{"formula": "Ir2Al8Ge", "sg": "C2/m", "case": "(010) surface, 14.2 Å film", "xc": "r2SCAN", "theoretical bandgap energy [eV]": 0.00}
{"formula": "Y3Ru2Ni", "sg": "P4/mmm", "xc": "HISS", "theoretical bandgap energy [eV]": 0.00}